Calculated properties

We ran r2SCAN+rVV10//rev-vdW-DF2 on adsorbed Ru(acac)2(CO)2 → adsorbed Ru(CH3C(O)CHC(CH2)O)(acac)(CO)2 + adsorbed H on Ru(0001) pre-covered by CO at 5.7 nm⁻² (1.59 nm² cell, acac: acetylacetonate) (remark: the same calculation in rev-vdW-DF2 missed its lab check on clean surfaces' barriers; any barrier to entering the layer is left out; the top lies below the separated reactants or products) and found that its energy of the transition state relative to the gas-phase reactant is -3.57 eV.